DFT results

With r²SCAN+rVV10, we obtain for Sb4Te (P3m1) a calculated density of 6.57 g/cm³, an energy relative to competing phases of 30 meV per atom, an atomisation energy per atom of 2.75 eV/atom and a DOS at EF of 0.35 per eV per atom.
With r2SCAN, we obtain for NaPt8Si6 (sodium platinum silicide) (P4/mmm) a calculated density of 11.49 g/cm³, an atomisation energy per atom of 5.64 eV/atom and a DOS at EF of 0.243 per eV per atom.
Calculations on Al31BiSb16As16 (P2) (no spin) with HSEsol yield a calculated density of 4.22 g/cm³.
With r2SCAN, we obtain for Ta3Ru8Al3Sn2 (Pm-3m) a calculated density of 11.61 g/cm³, an energy relative to competing phases of 24 meV per atom, an atomisation energy per atom of 6.35 eV/atom and a DOS at EF of 0.02 per eV per atom.
Calculations on B9C19K3N4 (R3m) with r2SCAN yield a calculated density of 1.91 g/cm³, an energy relative to competing phases of 67 meV per atom, an atomisation energy per atom of 6.71 eV/atom and a DOS at EF of 0.16 per eV per atom.
With r2SCAN, we obtain for Cu5Au3Te (copper gold telluride) (Cmcm) a calculated density of 11.74 g/cm³, an energy relative to competing phases of 21 meV per atom, an atomisation energy per atom of 3.60 eV/atom and a DOS at EF of 0.31 per eV per atom.
With r2SCAN, we obtain for Na5S6SbSe2W (I-4) a calculated density of 3.26 g/cm³, an energy relative to competing phases of 13 meV per atom and an atomisation energy per atom of 3.51 eV/atom.
Calculations on Al3In3S8Si (P222) (NM calculation) with r²SCAN+rVV10 yield a calculated density of 3.36 g/cm³ and an atomisation energy per atom of 4.17 eV/atom.
Calculations on the Ti-Fe-Ir compound TiFeIr2 (Fm-3m) with r2SCAN yield a calculated density of 14.35 g/cm³, an energy relative to competing phases of 99 meV per atom, an atomisation energy per atom of 6.45 eV/atom and a DOS at EF of 1.10 per eV per atom.
Calculations on Ta3Co2Ga2 (I4/mmm) with r2SCAN yield a calculated density of 12.54 g/cm³, an energy relative to competing phases of 272 meV per atom, an atomisation energy per atom of 5.65 eV/atom and a DOS at EF of 0.51 per eV per atom.
Calculations on RaSrTi2O6 (Pm-3m) with r²SCAN+rVV10 yield a calculated density of 6.71 g/cm³, an energy relative to competing phases of 18 meV per atom and an atomisation energy per atom of 6.49 eV/atom.
With r²SCAN+D4, we obtain for As2OS3Sb2Se2 (P-1) a calculated density of 4.48 g/cm³ and an energy relative to competing phases of 39 meV per atom.
Calculations on YAg5Te4 (yttrium silver telluride) (C2/c) with r²SCAN+rVV10 yield a calculated density of 7.36 g/cm³, an energy relative to competing phases of 38 meV per atom and an atomisation energy per atom of 3.45 eV/atom.
With r2SCAN, we obtain for the Ba-Ir-Pd compound Ba2IrPd (P-3m1) a calculated density of 7.92 g/cm³, an atomisation energy per atom of 4.15 eV/atom and a DOS at EF of 0.639 per eV per atom.
With r2SCAN, we obtain for RuSiAsP (Pmc21) a calculated density of 5.95 g/cm³, an atomisation energy per atom of 4.64 eV/atom and a DOS at EF of 0.123 per eV per atom.
Calculations on Al4AsBrLi4Se6 (F-43m) with r²SCAN+rVV10 yield a calculated density of 3.50 g/cm³, an energy relative to competing phases of 15 meV per atom and an atomisation energy per atom of 3.85 eV/atom.
With r2SCAN, we obtain for Heusler Cu2InTb a calculated density of 9.29 g/cm³, an energy relative to competing phases of 29 meV per atom and a DOS at EF of 0.32 per eV per atom.
With r2SCAN, we obtain for the Tb-Ga compound TbGa3 (P63/mmc) a calculated density of 7.98 g/cm³, an energy relative to competing phases of -5 meV per atom and a DOS at EF of 0.25 per eV per atom.
With r²SCAN+rVV10, we obtain for Se2SrTe (P-421m) a calculated density of 5.69 g/cm³, an energy relative to competing phases of 62 meV per atom and an atomisation energy per atom of 3.62 eV/atom.
With r2SCAN, we obtain for elpasolite F6GaNaRb2 a calculated density of 4.27 g/cm³, an energy relative to competing phases of -51 meV per atom and an atomisation energy per atom of 4.16 eV/atom.
Calculations on Ni3CrMo2O12 (nickel chromium molybdenum oxide) (P-1) with r²SCAN+D4 yield a calculated density of 4.71 g/cm³ and an energy relative to competing phases of 16 meV per atom.
As measured, As2O3 (arsenolite, Fd-3m) has a density of 3.87 g/cm³ (298 K, X-ray density). As measured, As2O3 (arsenolite, Fd-3m) has a cohesive energy of 4.1007 eV per atom (0 K). Calculations on As2O3 (Pccn) with r²SCAN+rVV10 yield a calculated density of 4.34 g/cm³, an energy relative to competing phases of 53 meV per atom and an atomisation energy per atom of 4.15 eV/atom.
Calculations on Ti9Pt7N2 (titanium platinum nitride) (Pm-3m) with r2SCAN yield a calculated density of 11.72 g/cm³, an energy relative to competing phases of 108 meV per atom, an atomisation energy per atom of 6.19 eV/atom and a DOS at EF of 0.61 per eV per atom.
Calculations on PdPt4Ag5F2 (palladium platinum silver fluoride) (P-3m1) with r2SCAN yield a calculated density of 13.63 g/cm³, an energy relative to competing phases of 66 meV per atom, an atomisation energy per atom of 3.96 eV/atom and a DOS at EF of 0.53 per eV per atom.